Within HSE06 (relaxed in HSE06), fluorine incorporated in place of oxygen in an amorphous oxide of In, Ga and Zn in the atomic ratio 2:1:2 (Fermi level at the conduction band minimum, against ½F2 and ½O2) (remark: a learned potential made the glass; not checked against measurements; some sites trap no further electrons) is found to have a site-to-site standard deviation of the formation energy in charge state +1 of 0.37 eV. Within r2SCAN meta-GGA, oxygen vacancy in amorphous indium–silicon oxide (In:Si atomic ratio 14:1) (Fermi level at the conduction band minimum, against ½O2) (remark: a learned potential made the glass; not checked against measurements; some of its traps are shallow in r2SCAN, and may ionise in a larger cell) is found to have a site-to-site standard deviation of the formation energy in charge state 0 of 0.67 eV.